Calculated properties

| Formula | Space group | Theory | Result | measured |
|---|---|---|---|---|
| K3HBr2 | P-3m1 | r2SCAN+rVV10 | crystallographic density Dx 2.48 g/cc; signed distance to the hull of all other phases (positive above) 24 meV per atom; atomization energy per atom 2.74 eV atom⁻¹ | - |
| zinc silicon diarsenide | P-42c | r2SCAN+rVV10 | crystallographic density Dx 4.76 g/cc; atomization energy per atom 3.40 eV atom⁻¹ | ZnSiAs2 (chalcopyrite, I-42d): density = 4.7 g/cm³ |
| K2(BH4)Cl | P-4m2 | r2SCAN+rVV10 | crystallographic density Dx 1.63 g/cc; signed distance to the hull of all other phases (positive above) 7 meV per atom; atomization energy per atom 3.26 eV atom⁻¹ | - |
| Li2Hg2Te3 | Imm2 | r2SCAN+rVV10 | crystallographic density Dx 6.05 g/cc; signed distance to the hull of all other phases (positive above) 153 meV per atom; atomization energy per atom 2.19 eV atom⁻¹ | - |
| PbBi2Po2 | P-3m1 | r2SCAN+rVV10 | crystallographic density Dx 9.58 g/cc; signed distance to the hull of all other phases (positive above) 9 meV per atom; atomization energy per atom 2.80 eV atom⁻¹; DOS at the Fermi level 0.03 per eV per atom | - |
| titanium nickel phosphide TiNiP | Pnma | DFT-PBEsol | crystallographic density Dx 6.29 g/cc; DOS at the Fermi level 0.68 per eV per atom | - |
| Si7PH7 | Pm | r2SCAN+rVV10 | crystallographic density Dx 1.58 g/cc; signed distance to the hull of all other phases (positive above) 55 meV per atom; atomization energy per atom 3.55 eV atom⁻¹ | - |
| NiSeS | Pmn2_1 | DFT-r2SCAN | crystallographic density Dx 5.48 g/cc; atomization energy per atom 3.73 eV atom⁻¹ | - |
| ZrCuGeSb | P4/nmm | DFT-PBE | crystallographic density Dx 7.64 g/cc; signed distance to the hull of all other phases (positive above) 38 meV per atom; atomization energy per atom 4.45 eV atom⁻¹; DOS at the Fermi level 0.17 per eV per atom | - |
| La6InGa | P4/mmm | r2SCAN+rVV10 | crystallographic density Dx 6.88 g/cc; DOS at the Fermi level 1.509 per eV per atom | - |
| OsSiTe | Pmn2_1 | DFT-r2SCAN | crystallographic density Dx 10.17 g/cc; atomization energy per atom 5.10 eV atom⁻¹ | - |
| mercury chloride Hg5Cl4 | C2/m | DFT-r2SCAN | crystallographic density Dx 7.42 g/cc; signed distance to the hull of all other phases (positive above) 11 meV per atom; atomization energy per atom 1.45 eV atom⁻¹ | - |